Computed values

Q: What does DFT-r2SCAN give for NiCaGe (space group No. 14)?
A: The states at the Fermi level is 0.29 per eV per atom.

Task: estimate the DFT-r2SCAN result for AgZnScCl6 (space group P-31c).
Answer: nearest neighbours (Zn–Cl) 2.46 Å, nearest neighbours (Sc–Cl) 2.49 Å and nearest neighbours (Ag–Cl) 2.77 Å